Calculated properties

Formula & Case & Functional & Remark & Electronic contribution to the permittivity along a & ion-clamped dielectric constant along b & Optical dielectric constant along the c axis \\
\hline
Ruddlesden-Popper Ca5Ti4O13 & stress-free, space group Cmc21, the ideal Ruddlesden-Popper cell's axes a ≤ b & PBEsol on r2SCAN+rVV10 geometries & this method missed its lab check & 5.86 & 5.86 & 5.65 \\